Computed values

FeNi2PdPt (P1) by PET-OMat-S (machine-learned potential) -> volume 13.0 Å³/atom
CaO6S2 (R3) by rVV10 -> volume 17.0 Å³/atom
fluorite-type PtSn2, Fe at the Sn position, 1 in 16 by PBEsol+DMFT -> largest lasting moment of a d shell in the paramagnet 2.837 μB, largest instantaneous moment of a d shell 2.939 μB
NbNi8, (100) film, about 11 Å thick ({110} on the underlying cubic axes), with Cu for the outermost Ni by HSEsol -> density of states within about 0.2 eV of the Fermi level 0.315 states/eV per atom, spin polarisation near the Fermi level -14.03 %, largest spin moment on one atom 0.637 μB
Co5Ni3Si4 (Pm), As substituting for Si (site 4 of 4), 1 in 8 by DFT (PBEsol) -> substitution energy 1.11 eV
F6LiPdRb (P312), neutral missing F atom, 27-atom cell, from the pure elements by r2SCAN meta-GGA -> formation energy 2.76 eV
Nb6Cr7 (R-3m), (10-11) surface, 4.2 Å film by HISS -> density of states within about 0.2 eV of the Fermi level 0.772 states/eV per atom
GaMg (Cmcm), (1 1 0) surface plane, 11.0 Å film by HSE06 hybrid DFT (remark: doubtful) -> work function 3.47 eV
Ag3PSe4 (Pmn21), Nb at the Ag position (site 2 of 2), 1 in 12 by MS-PBEl -> calculated widest gap near the Fermi level 0.254 eV, calculated gap between filled and empty levels 0.254 eV
IrNiY2 (P4/mmm) by HISS -> density of states within about 0.4 eV of the Fermi level 0.369 states/eV per atom
NbPd12Sb2Zr (I4/mmm) by rev-vdW-DF2 (remark: doubtful: it includes the strain energy of another functional's geometry) -> formation energy -0.44 eV/atom
Ba3Cu2O5, (010) film, about 8 Å thick (on the ordered crystal's own axes) by r2SCAN meta-GGA -> density of states within about 0.2 eV of the Fermi level 0.695 states/eV per atom
MnPd12Sb3 (P4/mmm), neutral Sb vacancy (site 2 of 2), 32-atom cell by PBEsol+DMFT -> largest lasting moment of a d shell in the paramagnet 4.121 μB, largest instantaneous moment of a d shell 4.191 μB
wolframite nickel tungsten oxide, Y at the W position, 1 in 4 by HISS (remark: not the ground state) -> calculated widest gap near the Fermi level 1.832 eV, calculated gap between filled and empty levels 1.832 eV, net spin moment of the cell 5 μB, largest spin moment on one atom 1.759 μB [measured: undoped NiWO4 (wolframite, P2/c): band gap 2.97 eV]
face-centered cubic zirconium, substitutional Ti atom, 1 in 27 by DFT (PBEsol) -> density of states within about 0.4 eV of the Fermi level 1.408 states/eV per atom
Nb5Sn (Cmmm), (1 0 0) surface plane, 4.6 Å film by AM05 (remark: doubtful: it includes the strain energy of another functional's geometry) -> surface energy 2.15 J/m2